r2SCAN+rVV10//rev-vdW-DF2 run on HCOOH* → COOH* + H* on Ir(111) already carrying 2.9 × 10¹⁴ PF3/cm², cell cross-section 1.03 nm^2 (remark: not checked against measurements) finished: energy change of the surface reaction, each species adsorbed on its own = -0.86 eV
rev-vdW-DF2//r2SCAN+rVV10 run on Ge(100)-(2×1), with one Cl on each dimer atom, etch step (*Ge)GeCl3 + HF(g) → *GeH + GeCl3F(g) (HF breaking the last Ge-Ge back bond; once the site has reacted with 2 Cl2), 1.28 nm² cell (remark: not checked against measurements; includes the strain of a crowded layer; may include the relief of strain in an etched pit) finished: ΔE (separated reactants → separated products) = -1.02 eV